Computed values

tetragonal Ir2NbAl [P4/mmm, #123] by PBEsol + SOC → Drude plasma frequency 6.4 eV, rms electron speed at E_F 0.70 ×10⁶ m/s, logarithmic average phonon frequency ω_log 16 meV, coupling-weighted RMS phonon energy 18 meV, EPC constant λ × second moment of the phonon energy ⟨ω²⟩ 160 meV², phonon energy at 50% of the integrated e-ph coupling strength λ 16 meV